DFT results

Li2ClBr (space group P3m1), (11-20) surface, 8.0 Å film
functional: DFT-PBE
remark: doubtful: it includes the strain energy of another functional's geometry
specific surface energy: 0.2 J m-2

KMnFeAs2 (space group Cmme), (110) surface, 9.7 Å film
functional: PET-OMat-S (machine-learned potential)
specific surface energy: 0.8 J m-2

Cr3B4(100) surface (space group Immm, no. 71), film thickness 7.3 Å
functional: r²SCAN+rVV10
remark: doubtful: it includes the strain energy of another functional's geometry
specific surface energy: 4.1 J m-2

Zr3Al (space group Pm-3m), (111) surface, 10.1 Å film
functional: DFT-PBE
specific surface energy: 1.7 J m-2

CuPt-ordered In0.5Ga0.5As(11-20) surface (space group R3m, no. 160), film thickness 8.3 Å
functional: DFT-PBE
remark: doubtful: it includes the strain energy of another functional's geometry
specific surface energy: 0.4 J m-2

TiNbC2(10-10) surface (space group R-3m, no. 166), film thickness 4.5 Å
functional: DFT (r2SCAN)
remark: doubtful: it includes the strain energy of another functional's geometry
specific surface energy: 4.1 J m-2

Pb3SeTe2(11-20) surface (space group P-3m1, no. 164), film thickness 4.6 Å
functional: PET-MAD-S 1.6 (machine-learned potential)
specific surface energy: 0.2 J m-2

GaPSe4(100) surface (space group I-4, no. 82), film thickness 6.0 Å
functional: PET-OMat-S (machine-learned potential)
specific surface energy: 0.3 J m-2

NiFe(11-20) surface (space group P-6m2, no. 187), film thickness 5.0 Å
functional: MACE-MPA-0 (machine-learned potential)
specific surface energy: 2.4 J m-2

Sr3AlN3(0001) surface (space group P63/m, no. 176), film thickness 5.3 Å
functional: PET-OMat-S (machine-learned potential)
specific surface energy: 0.5 J m-2

B20 RuSi(001) surface, film thickness 4.7 Å
functional: WC
remark: doubtful: it includes the strain energy of another functional's geometry
specific surface energy: 2.3 J m-2

MoGeSi (space group Cmcm), (001) surface, 11.6 Å film
functional: DFT (r2SCAN)
remark: doubtful: it includes the strain energy of another functional's geometry
specific surface energy: 2.0 J m-2